Simulation summary

According to DFT (PBEsol), YPdAuZn5 (C2/m, no. 12) has a mean bond length at the Au site for 7-fold coordination of 2.633 Å and a mean bond length at the Pd site for 7-fold coordination of 2.580 Å.